Calculated properties

| Compound | Method | Remark | Thermodynamic threshold (T = 0 K) [eV] |
|---|---|---|---|
| dissociative electron attachment to gas-phase MgHCl yielding MgCl⁻ + H | PBE0-D3(BJ)//ωB97X-D3(BJ) | not checked against measurements | 1.25 |